Calculated properties

- divanadium nitride (#162), vacancy-mediated migration of Fe, substituting for V, as a complex with a vacant V site: PBEsol on r²SCAN geometries magnetic moment of Fe (at the transition state) 0 μB
- Hf (P63/mmc), Fe migration by the vacancy mechanism, on Hf's site, paired with a vacancy of Hf: r²SCAN magnetic moment of Fe (at the transition state) 2.84 μB, relaxation volume (at the transition state) -15.0 Å³, shortest Fe-Hf distance (at the transition state) 2.60 Å
- molybdenum mononitride (#62), interstitial Fe diffusion, b < c < a: PBEsol on r²SCAN geometries magnetic moment of Fe (at the transition state) 0.17 μB